Computed values

Si(100)-(2×1), with one H on each dimer atom, reaction Si-H* + Si(NMe2)4 → Si-Si(NMe2)3* + HNMe2 (ligand exchange on a hydrogen-ended surface), 1.18 nm² cell by HSE06-D3(BJ)//r2SCAN+rVV10 (remark: not checked against measurements) → E(pre-reaction complex) − E(surface) − E(gas-phase reactant) -0.69 eV, energy of reaction ΔE_r (reactants and products both separated) -0.16 eV, E(adsorbed products before desorption) − E(separated reactants) -0.56 eV, desorption energy of the gas-phase product 0.39 eV
hydroxylated α-Al2O3(1-102), with 4.1 terminal OH and 4.1 bridging OH per nm², reaction O-H* + TiCl4 → O-TiCl3* + HCl (first ligand exchange), 1.22 nm² cell by RPBE//r2SCAN+rVV10 (remark: not checked against measurements) → E(pre-reaction complex) − E(surface) − E(gas-phase reactant) -0.10 eV
hydroxylated (001) surface of anatase TiO2, bearing 4.7 terminal OH groups per square nanometre, reaction O-TiBr3* + H2O → O-TiBr2(OH)* + HBr (co-reactant's ligand exchange; following O-H* + TiBr4 → O-TiBr3* + HBr; the grafted Ti is bonded to one O and one OH of the surface), surface cell area 1.28 nm² by r2SCAN+rVV10 (remark: not checked against measurements) → adsorption energy before reaction, E(adsorbed) − E(separated) -0.87 eV, E_rxn (separated products vs. separated reactants) 0.10 eV, E(separated products, best site found) − E(separated reactants) -0.18 eV, energy of reaction from isolated reactants to adsorbed products, before any product desorbs -0.32 eV, desorption energy of the gaseous product 0.42 eV
OH-terminated α-cristobalite SiO2(101) with 4.9 OH nm⁻² as single silanols, reaction O-Y(MeCp)2* + H2O → O-Y(MeCp)(OH)* + MeCpH (co-reactant's ligand exchange; following O-H* + Y(MeCp)3 → O-Y(MeCp)2* + MeCpH; the grafted Y is bonded to one O and one OH of the surface), 1.63 nm² surface cell by rev-vdW-DF2//r2SCAN+rVV10 (remark: not checked against measurements; includes a rearrangement of the surface) → E(pre-reaction complex) − E(surface) − E(gas-phase reactant) -0.92 eV
Ge(110) with a monolayer of H (one on each outermost Ge atom), etch step (*Ge)(*GeH)2Ge• + CHF3(g) → (*Ge)(*GeH)2GeF + CHF2(g) (the dangling bond taking F from CHF3), 1.36 nm² supercell by RPBE//r2SCAN+rVV10 (remark: not checked against measurements) → E_ads = E(surface + reactant) − E(surface) − E(reactant) 0.08 eV, energy of reaction for infinitely separated reactants and products 0.63 eV, ΔE_rxn from isolated reactants to adsorbed products (before desorption) 0.70 eV, desorption energy of the gas-phase product -0.07 eV
β-Si3N4(0001) surface with 6.0 NH2/nm² and 6.0 NH/nm², reaction N-SiH2Cl* + N → N-SiHCl* + NH (hydrogen abstraction by a radical; following N-H* + SiH2Cl2 → N-SiH2Cl* + HCl; the grafted Si is bonded to one NH of the surface), 1.50 nm² surface cell by HSE06-D3(BJ)//r2SCAN+rVV10 (remark: not checked against measurements; no other adsorption site was searched) → E(pre-reaction complex) − E(surface) − E(gas-phase reactant) -0.09 eV
clean monoclinic HfO2(-111) surface, ligand transfer O* + TaF5 → O-TaF4* + F*, which hands F to a top Hf atom (originally bonded to 6 O), surface unit cell of 1.31 nm² by rev-vdW-DF2//r2SCAN+rVV10 (remark: not checked against measurements) → E_ads of the reactant prior to reaction (more negative = stronger binding) -3.01 eV, reaction energy with the separated reactants as the zero of energy -2.76 eV
OH-covered bixbyite Y2O3(111), bridging OH site density 3.1 per nm², reaction O-H* + TiCl4 → O-TiCl3* + HCl (first ligand exchange), surface cell area 1.94 nm² by rev-vdW-DF2//r2SCAN+rVV10 (remark: not checked against measurements) → adsorption energy before reaction, E(adsorbed) − E(separated) -2.67 eV, E(separated products, best site found) − E(separated reactants) -1.65 eV, energy of reaction from isolated reactants to adsorbed products, before any product desorbs -1.95 eV
otherwise H-covered 3C-SiC(001)-2×1, reaction SiCl2(g) → SiCl2* (addition to dangling bonds; one Si atom bonds to the bare site) at a bare Si atom, a neighbouring Si bears H, 1.52 nm² cell by ωB97M-V//r2SCAN+rVV10 (remark: not checked against measurements) → adsorption energy before reaction, E(adsorbed) − E(separated) -0.42 eV, reaction energy with the separated reactants as the zero of energy, to the product -1.59 eV
α-AlF3(01-12) at its sixfold-coordinated site, ligand transfer F* + AlCl(CH3)2 → Cl* + AlF(CH3)2, which hands Cl to a top Al atom (originally bonded to 6 F; already with 1 Cl in place of as many F), surface unit cell of 1.92 nm² by HSE06-D3(BJ)//r2SCAN+rVV10 (remark: not checked against measurements) → E_ads of the reactant prior to reaction (more negative = stronger binding) -2.16 eV
clean InP(110), reaction Ga(C2H5)3(g) → Ga(C2H5)2* + C2H5* (dissociative adsorption; Ga(C2H5)2 goes to the P atom and C2H5 to the In atom) at two top atoms that face each other across a trough (bare In and bare P), 1.47 nm² cell by rev-vdW-DF2//r2SCAN+rVV10 (remark: not checked against measurements) → adsorption energy before reaction, E(adsorbed) − E(separated) -1.27 eV, reaction energy with the separated reactants as the zero of energy, to the product -1.23 eV
F-terminated m-ZrO2(-111) (18.0 F nm⁻²), ligand transfer F* + NbCl5 → Cl* + NbFCl4, which hands Cl to a top Zr atom (originally bonded to 5 F and 3 O), surface unit cell of 1.33 nm² by r2SCAN+rVV10 (remark: not checked against measurements; the starting site has a lower form; the surface is metastable, as it has a lower form) → E_ads of the reactant prior to reaction (more negative = stronger binding) -0.81 eV, energy of reaction from the isolated reactants to the adsorbed products, without desorption -0.33 eV, ΔE_r between separated reactants and separated products, surface in its lowest-lying structure found 0.16 eV